DFT results

Q: What does DFT-r2SCAN give for vacancy-mediated migration of iridium in TiSi₂ (Cmcm) (on Ti's site, paired with a vacancy of Ti, axes a < c < b) (remark: not checked against measurements)?
A: The solute–vacancy binding energy (positive = attractive) is 0.15 eV.

Task: estimate the ωB97M-V/SMD//B3LYP-D4 with no outer waters result for [Ce(C₃H₂O₄)₃(H₂O)₂]3- in aqueous media (distorted square antiprismatic, doublet, ligand bound by 6 carboxyl O; ligand, in any protonation state: malonate).
Answer: q_IAO(Ce) 1.34 e, mean intrinsic atomic orbital charge per malonate ligand -1.51 e, mean IAO fragment charge per aquo ligand 0.10 e, partial charge on the most positive H atom from intrinsic atomic orbital analysis 0.422 e and Ce atomic spin density 1.01

Q: What does DFT-PBEsol give for the band of the symmetric B-O stretch of OH bonded to B (mixed with the Si-O stretch of O bonded to B and Si; motion of the slab's own bonds; one mode per cell) at the reacting site before the step B-O-H* + HfCl4 → B-O-HfCl3* + HCl (earlier: BCl3 binds at O-H and loses Cl as HCl, then H2O replaces the grafted group's Cl with OH, releasing HCl (twice)) on hydroxylated α-cristobalite SiO₂(101) (single silanols, 4.9 OH/nm²) (1.6 nm² cell)?
A: The avg. bond length (stretching bonds) is 1.378 Å.

Q: What does transition-state theory on RPBE//r2SCAN+rVV10 give for the reaction N-H* + N-Ti(NMe2)3* → (N)2Ti(NMe2)2* + HNMe2 (later ligand exchange; following N-H* + Ti(NMe2)4 → N-Ti(NMe2)3* + HNMe2; the grafted Ti is bonded to one NH of the surface) on (0001) surface of β-Si₃N₄ covered with NH₂ (6.0 nm⁻²) and NH (6.0 nm⁻²) (1.50 nm² cell) (remark: r2SCAN+rVV10 missed its lab check on barriers; may be largely strain)?
A: The log₁₀(k/s⁻¹) for barrier crossing at 100 °C is -6.5, the log₁₀(k/s⁻¹) for barrier crossing at 200 °C is -2.4, the log₁₀(k/s⁻¹) for barrier crossing at 300 °C is 0.2 and the log₁₀(k/s⁻¹) for barrier crossing at 400 °C is 2.1.

Q: What does DFT-HSE06 give for missing O atom near the interface of a HfO₂ film on Ge(001) (1.2 Å into the amorphous HfO2 from interface 1, the upper (001) face of Ge against HfO2, at a site bonded to 1 Ge + 1 Hf) (remark: one site in one model; one charge is only metastable; includes a wider rearrangement of the stack; the defect moves or rebonds away from this site; not converged with the cell's size; a lower structure may be missing; this method missed its lab check; includes rebonding)?
A: The mass-weighted distortion ΔQ (+2/0) is 23.4 amu^½ Å.

Q: What does DFT-HSE06 give for Ga on Mg's site next to a vacancy of O in MgO (Fm-3m) (charge 0, spin 1/2, about C4v symmetry, nucleus: Mg with 5 O at 2.06 to 2.11 Å, 2.86 Å from the atom with the most spin, mean of 4 alike) (remark: the isotropic part lacks core polarization)?
A: The isotropic hyperfine constant a(²⁵Mg) is -6.43 MHz and the axial component b of the ²⁵Mg hyperfine tensor (A∥ = A_iso + 2b) is -0.75 MHz.

Q: What does PW6B95-D3(BJ)//ωB97X-D3(BJ) give for the reactant adduct in the vapor-phase ligand-exchange step RuCl₂(CO)₃ + Zn(C₂H₅)₂ → Ru(C₂H₅)Cl(CO)₃ + Zn(C₂H₅)Cl (singlet) (remark: not checked against measurements)?
A: The H_rel (298 K, separated reactants as zero) is -53.3 kJ/mol.

Q: What does RPBE//rev-vdW-DF2 give for the reaction AlCl* → Al* + Cl* on Al/Rh-terminated RhAl(110) precovered with 5.9 Cl per nm² (1.01 nm² cell) (remark: this method puts whole depositions too far uphill; an adsorbed state may be short-lived)?
A: The surface reaction energy ΔE, each adsorbate in its own cell is 1.77 eV.

Task: estimate the DFT-r2SCAN result for an O atom (bonded to 1 In and 2 Ga at 1.83 to 2.43 Å) in a-InGaO (In:Ga = 1:5) (defect-free, quenched sample 6) (remark: such values missed their lab check; a learned potential made the glass).
Answer: C_Q(¹⁷O) 4.48 MHz and EFG asymmetry parameter η 0.61

Q: What does PBEsol on HSE06 geometries give for Fe on Ga's site next to In on Ga's site in β-Ga2O3 (C2/m) (charge +1, spin 2, on the Ga site with 6 O at a mean 2.00 Å and the Ga site with 6 O at a mean 2.00 Å, about C1 symmetry, nucleus: Ga with 6 O at 1.91 to 2.13 Å, 3.03 Å from the atom with the most spin) (remark: the ground state is unsure; the isotropic part lacks core polarization)?
A: The A_iso(⁶⁹Ga) is 10.7 MHz and the dipolar hyperfine coupling T(⁶⁹Ga) (A∥ = A_iso + 2T) is 1.09 MHz.

Task: estimate the DFT-r2SCAN result for a Ga atom (bonded to 4 O; 2.45 Å from the defect) at interstitial H (charge +1; as a hydroxyl; nearest metals Ga at 2.4 Å, Ga at 2.5 Å, In at 2.6 Å, Ga at 2.7 Å and In at 3.0 Å) in amorphous mixed oxide of indium, gallium and zinc in the atomic proportions 1:2:1 (remark: such values missed their lab check; a learned potential made the glass).
Answer: ⁷¹Ga NMR quadrupolar coupling parameter C_Q 30.7 MHz and EFG asymmetry parameter η 0.04

Task: estimate the result of a collision-limit estimate on ωB97M-V//PBE0-D3(BJ) for the gas-phase reaction [AlMe2(OAc)]2 → 2 AlMe2(OAc) (remark: not checked against measurements).
Answer: log₁₀ of the upper-bound high-pressure-limit rate coefficient in s⁻¹ at 200 °C 5.2, log₁₀ of the upper-bound high-pressure-limit rate coefficient in s⁻¹ at 300 °C 7.5 and log₁₀ of the upper-bound high-pressure-limit rate coefficient in s⁻¹ at 400 °C 9.1

Task: estimate the PBEsol on rescaled r2SCAN geometries result for an unsupported nanowire of diameter 1.07 nm with its axis along [21̄1̄0], made of TaSi₂ (P6₂22) (30 atoms per repeat, as Ta10Si20, 300 K, current along the wire) (remark: not checked against measurements; partly reconstructed from the ideal cut; functionals differ widely on its moments).
Answer: ballistic electrical conductance for a chemical potential shift of -0.2 eV 4.24 G₀, ballistic electrical conductance for a chemical potential shift of -0.1 eV 2.97 G₀, ballistic electrical conductance for a chemical potential shift of +0.1 eV 2.13 G₀ and ballistic electrical conductance for a chemical potential shift of +0.2 eV 2.85 G₀

Task: estimate the LAK on r2SCAN geometries result for an O atom (bonded to 2 In, 1 Ga and 1 Zn; 3.39 Å from the defect) at interstitial H (charge +1; as a hydroxyl; nearest metals Ga at 2.4 Å, In at 2.6 Å, Ga at 2.7 Å, Ga at 3.1 Å and Ga at 3.2 Å) in amorphous mixed oxide of indium, gallium and zinc in the atomic proportions 3:2:1 (remark: such values missed their lab check; a learned potential made the glass; includes a lasting rearrangement of the glass; the sign means little, as η is near 1).
Answer: C_Q(¹⁷O) -3.89 MHz

Task: estimate the DFT-r2SCAN result for Sn diffusion in bulk hcp Ru (remark: this method missed its lab check).
Answer: excess energy of Sn on a substitutional site over the most favorable Sn configuration there 0.00 eV and excess energy of the Sn_Ru–V_Ru defect complex over the most favorable Sn state there 2.25 eV

Task: estimate the r2SCAN+rVV10 result for a 3-atom Ti cluster on W(110), with half a layer of O in threefold hollows (2×1) (lowest form found, including any reaction with the surface) (remark: this method missed its lab check; may include a change of the surface itself; it reacts with the surface, and a lower structure may well be missing).
Answer: binding energy per atom relative to isolated adatoms (positive = bound) 0.91 eV, energy per atom relative to the bulk metal -1.12 eV and binding energy per atom relative to free atoms (positive = bound) 5.99 eV

Q: What does HSE06 on r2SCAN+rVV10 geometries give for 6.25 cat% Y-doped polar orthorhombic HfO₂ (Pca21) with charge-compensating vacancies on 1.56% of the oxygen sites and dopants sequentially filling neighboring cation layers perpendicular to the c axis (stress-free, Hf30Y2O63 cell, uniform polarization reversal through the tetragonal structure) (remark: not checked against measurements)?
A: The ferroelectric switching barrier is 65.5 meV per formula unit.

Q: What does DFT-r2SCAN give for the Ga vacancy at the perfect basal screw dislocation in GaN (P63mc) (Burgers vector 1/3⟨11-20⟩, line along ⟨11-20⟩, core structure: shuffle set, in the middle of a six-membered ring, one defect per 12.7 Å of line) (remark: this method missed its lab check in Si; the core shifts or is rebuilt, so it depends on the defects' spacing)?
A: The binding energy to the dislocation in charge state -3 (positive = attractive) is 2.05 eV.

Q: What does rev-vdW-DF2 with spin-orbit coupling give for the MoSSe/MoSSe bilayer (AbA BcB, bottom layer S-Mo-Se, top layer Se-Mo-S, both read upward) (at -4% biaxial strain, sites lettered from the bottom, anions in capitals) (remark: not checked against measurements)?
A: The valence band splitting at the K point (top two bands) is 30 meV and the V_top − V_bottom (mean electrostatic potential at each layer's atoms) is -19.6 mV.

Q: What does DFT-HSE06 give for the titanium-silicon pair (Ti_Hf–Si_Hf) in polar orthorhombic HfO₂ (Pca2₁) (in its lowest form at each charge) (remark: not checked against measurements)?
A: The V_rel (q = 0) is -5.1 Å3, the slope of the defect formation energy versus biaxial strain in the (001) plane (tensile positive) for charge state 0 is -9 meV/% and the strain coefficient of the formation energy for uniaxial stress along [100], tension positive, charge state q = 0 is -110 meV/%.

Task: estimate the HSE06 on r2SCAN geometries result for an O atom (bonded to 2 Ga and 1 Zn at 1.82 to 1.93 Å) in a-GaZnO (Ga:Zn = 1:1) (defect-free, quenched sample 5) (remark: such values missed their lab check; a learned potential made the glass; the sign means little, as η is near 1).
Answer: C_Q(¹⁷O) 4.97 MHz

Task: estimate the r2SCAN with HSE06 band edges result for dysprosium-site sodium in bixbyite Dy₂O₃ (on the 8a site with 6 O neighbours at a mean 2.28 Å) (remark: a further charge may be stable).
Answer: max. stable charge state q 0.00 e and lowest stable charge state -2 e

Q: What does DFT-PBEsol give for Sn diffusion along the Σ9 (221)[11̄0] STGB in fcc Rh (remark: the same calculation in r2SCAN missed its lab check)?
A: The segregation energy relative to the most stable site in bulk Rh (negative = favourable) is -0.29 eV.

Q: What does r2SCAN+rVV10 on rescaled r2SCAN geometries give for interstitial boron in Al₃Ni₂ (P3̄m1) (another low site, B next to 3 Ni and 4 Al, host Al displaced off the lattice sites, 1.22 Å from the nearest ideal Al site) (remark: not checked against measurements; the lowest interstitial has a host atom off its site, which may take a high barrier to reach)?
A: The E − E_ref (no ZPE, ref. = most stable site in r2SCAN, with B adjacent to 8 Al + 3 Ni and host Ni moved off-lattice) is 0.16 eV.